DFT results

Formula; Space group; System; experiment; Method; Result
Ga2S2Te; #109; biaxially strained by +2.4% in the (001) plane, cell otherwise fixed; -; DFT (LDA); directionally averaged hole effective mass (harmonic mean) 1.803 m_e
Cr6BC3; Amm2; -; -; DFT-PBE; largest atomic spin magnetic moment 0.000 μB
Co; Fm-3m; -; saturation moment per atom 1.7 μB (fcc, bulk phase value); DFT-r2SCAN; magnetic moment per atom 1.84 μ_B/atom
wurtzite magnesium telluride; -; under biaxial strain of +2.4% in the (11-20) plane; unstrained MgTe (β, wurtzite, P63mc): band gap 3.49 eV (direct); GW (G₀W₀@PBE); calculated lowest direct band-gap energy E_dir 3.257 eV